Calculated properties

gaseous GaF3(py), name: trifluoro(pyridine)gallium by binary-encounter-Bethe (BEB) theory on G0W0 levels//ωB97X-D3(BJ) (remark: not checked against measurements) -> ⟨σ_ion v⟩ for Maxwellian electrons at kT_e = 2 eV 1.6e-16 m³/s, ⟨σ_ion v⟩ for Maxwellian electrons at kT_e = 3 eV 1.8e-15 m³/s, ⟨σ_ion v⟩ for Maxwellian electrons at kT_e = 5 eV 1.5e-14 m³/s, ⟨σ_ion v⟩ for Maxwellian electrons at kT_e = 10 eV 9.7e-14 m³/s
gaseous NbF3Cl2, name: dichlorotrifluoroniobium by binary-encounter-Bethe (BEB) theory on G0W0 levels//ωB97X-D3(BJ) (remark: not checked against measurements) -> ⟨σ_ion v⟩ for Maxwellian electrons at kT_e = 2 eV 9.8e-17 m³/s, ⟨σ_ion v⟩ for Maxwellian electrons at kT_e = 3 eV 1.3e-15 m³/s, ⟨σ_ion v⟩ for Maxwellian electrons at kT_e = 5 eV 1.1e-14 m³/s, ⟨σ_ion v⟩ for Maxwellian electrons at kT_e = 10 eV 7.4e-14 m³/s
gaseous LaF3, name: lanthanum trifluoride by binary-encounter-Bethe (BEB) theory on G0W0 levels//ωB97X-D3(BJ) (remark: not checked against measurements) -> ⟨σ_ion v⟩ for Maxwellian electrons at kT_e = 2 eV 6.2e-17 m³/s, ⟨σ_ion v⟩ for Maxwellian electrons at kT_e = 3 eV 7.8e-16 m³/s, ⟨σ_ion v⟩ for Maxwellian electrons at kT_e = 5 eV 6.8e-15 m³/s, ⟨σ_ion v⟩ for Maxwellian electrons at kT_e = 10 eV 4.4e-14 m³/s
gaseous ZnMe2, name: dimethylzinc by binary-encounter-Bethe (BEB) theory on G0W0 levels//ωB97X-D3(BJ) (remark: not checked against measurements) -> ⟨σ_ion v⟩ for Maxwellian electrons at kT_e = 2 eV 2.4e-16 m³/s, ⟨σ_ion v⟩ for Maxwellian electrons at kT_e = 3 eV 2e-15 m³/s, ⟨σ_ion v⟩ for Maxwellian electrons at kT_e = 5 eV 1.3e-14 m³/s, ⟨σ_ion v⟩ for Maxwellian electrons at kT_e = 10 eV 6.7e-14 m³/s
gaseous TiF4(thf), name: tetrafluoro(tetrahydrofuran)titanium by binary-encounter-Bethe (BEB) theory on G0W0 levels//ωB97X-D3(BJ) (remark: not checked against measurements) -> ⟨σ_ion v⟩ for Maxwellian electrons at kT_e = 2 eV 1.2e-16 m³/s, ⟨σ_ion v⟩ for Maxwellian electrons at kT_e = 3 eV 1.6e-15 m³/s, ⟨σ_ion v⟩ for Maxwellian electrons at kT_e = 5 eV 1.5e-14 m³/s, ⟨σ_ion v⟩ for Maxwellian electrons at kT_e = 10 eV 1e-13 m³/s
gaseous ZrCl3(hfac), name: trichloro(hexafluoroacetylacetonato)zirconium by binary-encounter-Bethe (BEB) theory on G0W0 levels//ωB97X-D3(BJ) (remark: not checked against measurements) -> ⟨σ_ion v⟩ for Maxwellian electrons at kT_e = 2 eV 3.5e-16 m³/s, ⟨σ_ion v⟩ for Maxwellian electrons at kT_e = 3 eV 3.7e-15 m³/s, ⟨σ_ion v⟩ for Maxwellian electrons at kT_e = 5 eV 2.9e-14 m³/s, ⟨σ_ion v⟩ for Maxwellian electrons at kT_e = 10 eV 1.7e-13 m³/s
gaseous SnCl2(OMe2), name: dichloro(dimethyl ether)tin by binary-encounter-Bethe (BEB) theory on G0W0 levels//ωB97X-D3(BJ) (remark: not checked against measurements) -> ⟨σ_ion v⟩ for Maxwellian electrons at kT_e = 2 eV 5.9e-16 m³/s, ⟨σ_ion v⟩ for Maxwellian electrons at kT_e = 3 eV 4.7e-15 m³/s, ⟨σ_ion v⟩ for Maxwellian electrons at kT_e = 5 eV 2.9e-14 m³/s, ⟨σ_ion v⟩ for Maxwellian electrons at kT_e = 10 eV 1.4e-13 m³/s
gaseous WF6(thf), name: hexafluoro(tetrahydrofuran)tungsten by binary-encounter-Bethe (BEB) theory on G0W0 levels//ωB97X-D3(BJ) (remark: not checked against measurements) -> ⟨σ_ion v⟩ for Maxwellian electrons at kT_e = 2 eV 1.3e-16 m³/s, ⟨σ_ion v⟩ for Maxwellian electrons at kT_e = 3 eV 1.7e-15 m³/s, ⟨σ_ion v⟩ for Maxwellian electrons at kT_e = 5 eV 1.6e-14 m³/s, ⟨σ_ion v⟩ for Maxwellian electrons at kT_e = 10 eV 1.1e-13 m³/s
gaseous Fe(CO)4(NCMe), name: (acetonitrile)tetracarbonyliron by binary-encounter-Bethe (BEB) theory on G0W0 levels//ωB97X-D3(BJ) (remark: not checked against measurements) -> ⟨σ_ion v⟩ for Maxwellian electrons at kT_e = 2 eV 8.8e-16 m³/s, ⟨σ_ion v⟩ for Maxwellian electrons at kT_e = 3 eV 4.9e-15 m³/s, ⟨σ_ion v⟩ for Maxwellian electrons at kT_e = 5 eV 2.7e-14 m³/s, ⟨σ_ion v⟩ for Maxwellian electrons at kT_e = 10 eV 1.4e-13 m³/s
gaseous Se(NEt2)(OH), name: (diethylamido)(hydroxo)selenium by binary-encounter-Bethe (BEB) theory on G0W0 levels//ωB97X-D3(BJ) (remark: not checked against measurements) -> ⟨σ_ion v⟩ for Maxwellian electrons at kT_e = 2 eV 6.7e-16 m³/s, ⟨σ_ion v⟩ for Maxwellian electrons at kT_e = 3 eV 4.8e-15 m³/s, ⟨σ_ion v⟩ for Maxwellian electrons at kT_e = 5 eV 2.9e-14 m³/s, ⟨σ_ion v⟩ for Maxwellian electrons at kT_e = 10 eV 1.4e-13 m³/s
gaseous FeCpH, name: (cyclopentadienyl)hydridoiron by binary-encounter-Bethe (BEB) theory on G0W0 levels//ωB97X-D3(BJ) (remark: not checked against measurements) -> ⟨σ_ion v⟩ for Maxwellian electrons at kT_e = 2 eV 5.9e-16 m³/s, ⟨σ_ion v⟩ for Maxwellian electrons at kT_e = 3 eV 4.1e-15 m³/s, ⟨σ_ion v⟩ for Maxwellian electrons at kT_e = 5 eV 2.3e-14 m³/s, ⟨σ_ion v⟩ for Maxwellian electrons at kT_e = 10 eV 1.1e-13 m³/s
gaseous AlEt, name: ethylaluminium by binary-encounter-Bethe (BEB) theory on G0W0 levels//ωB97X-D3(BJ) (remark: not checked against measurements) -> ⟨σ_ion v⟩ for Maxwellian electrons at kT_e = 2 eV 8.7e-16 m³/s, ⟨σ_ion v⟩ for Maxwellian electrons at kT_e = 3 eV 4.7e-15 m³/s, ⟨σ_ion v⟩ for Maxwellian electrons at kT_e = 5 eV 2.2e-14 m³/s, ⟨σ_ion v⟩ for Maxwellian electrons at kT_e = 10 eV 9.1e-14 m³/s
gaseous GeH2(py), name: dihydrido(pyridine)germanium by binary-encounter-Bethe (BEB) theory on G0W0 levels//ωB97X-D3(BJ) (remark: not checked against measurements) -> ⟨σ_ion v⟩ for Maxwellian electrons at kT_e = 2 eV 1.3e-15 m³/s, ⟨σ_ion v⟩ for Maxwellian electrons at kT_e = 3 eV 7.3e-15 m³/s, ⟨σ_ion v⟩ for Maxwellian electrons at kT_e = 5 eV 3.6e-14 m³/s, ⟨σ_ion v⟩ for Maxwellian electrons at kT_e = 10 eV 1.5e-13 m³/s
gaseous GeMe3I, name: iodotrimethylgermane by binary-encounter-Bethe (BEB) theory on G0W0 levels//ωB97X-D3(BJ) (remark: not checked against measurements) -> ⟨σ_ion v⟩ for Maxwellian electrons at kT_e = 2 eV 7.7e-16 m³/s, ⟨σ_ion v⟩ for Maxwellian electrons at kT_e = 3 eV 5.6e-15 m³/s, ⟨σ_ion v⟩ for Maxwellian electrons at kT_e = 5 eV 3.3e-14 m³/s, ⟨σ_ion v⟩ for Maxwellian electrons at kT_e = 10 eV 1.5e-13 m³/s
gaseous EtCOMe, name: 2-butanone by binary-encounter-Bethe (BEB) theory on G0W0 levels//ωB97X-D3(BJ) (remark: not checked against measurements) -> ⟨σ_ion v⟩ for Maxwellian electrons at kT_e = 2 eV 1.7e-16 m³/s, ⟨σ_ion v⟩ for Maxwellian electrons at kT_e = 3 eV 1.6e-15 m³/s, ⟨σ_ion v⟩ for Maxwellian electrons at kT_e = 5 eV 1.3e-14 m³/s, ⟨σ_ion v⟩ for Maxwellian electrons at kT_e = 10 eV 7.5e-14 m³/s
gaseous TaCl3, name: tantalum trichloride by binary-encounter-Bethe (BEB) theory on G0W0 levels//ωB97X-D3(BJ) (remark: not checked against measurements; a ground state's spin is unsure; spin-contaminated) -> ⟨σ_ion v⟩ for Maxwellian electrons at kT_e = 2 eV 7.7e-16 m³/s, ⟨σ_ion v⟩ for Maxwellian electrons at kT_e = 3 eV 4.7e-15 m³/s, ⟨σ_ion v⟩ for Maxwellian electrons at kT_e = 5 eV 2.6e-14 m³/s, ⟨σ_ion v⟩ for Maxwellian electrons at kT_e = 10 eV 1.2e-13 m³/s